compound & space group & system & method & remark & result \\
\hline
diamond (C) & - & Te substitutional (TeC), q = +2, without phonon-carrier scattering & HSE06 (partly with r2SCAN force constants) + T-matrix and Boltzmann transport & the same calculation in r2SCAN missed its lab check on dopants that give free carriers; rough, as it's largely extrapolated to long waves; from a small supercell, whose images affect the defect strongly & κph (T = 300 K, n_def = 1 × 10²¹ cm⁻³) 120 W/m-K \\
4H-SiC & - & Pt substitutional on C (PtC), 4H phase, carbon k position, q = +2, orientation-averaged, no scattering by free electrons or holes & PBEsol (partly with r2SCAN force constants) + T-matrix and Boltzmann transport & the same calculation in r2SCAN missed its lab check on dopants that give free carriers; the defect's scattering is probably a little low; from a small supercell, whose images affect the defect strongly & 300 K lattice thermal conductivity at a defect density of 1E17 cm-3 420 W/m-K; lattice component of the thermal conductivity at 300 K with 1 × 10¹⁸ defects per cm³ 391 W/m-K; κL at 300 K with 1 × 10¹⁹ defects/cm³ 283 W/m-K; phonon thermal conductivity at 300 K and a defect density of 1 × 10²⁰ cm⁻³ 109 W/m-K \\
rhombohedral GaInZnO4 & R3m, rhombohedral & Mg substitutional on Ga (MgGa), ordered approximant, 1e20 defects/cc, each with charge -1, excl. free-carrier scattering, directional avg. & r2SCAN + T-matrix and Boltzmann transport & this method missed its lab check on dopants that give free carriers; the defect's scattering is probably a little low; the real, disordered material conducts heat much less well & lattice thermal conductivity at 300 K with defect scattering from force-constant changes only 24.1 W/m-K \\
wurtzite AlN & - & Cr substitutional on Al (CrAl), q = +1, S = 2/2, n_def = 1×10²⁰ cm⁻³, without phonon–carrier scattering, orientational average & HSE06 (partly with r2SCAN force constants) + T-matrix and Boltzmann transport & the same calculation in r2SCAN missed its lab check on dopants that give free carriers; the defect's scattering is probably a little low; leaves out scattering by the defect's spin or reorientation & lattice thermal conductivity at 300 K with defect scattering from force-constant changes only 293 W/m-K \\